Calculated properties

Cu4Sb (I4/m) by HSE12 → mean atomic volume 14.2 A^3/atom
shandite-type Ni₃In₂Se₂, under 8 GPa pressure by GAM → mean atomic volume 16.2 A^3/atom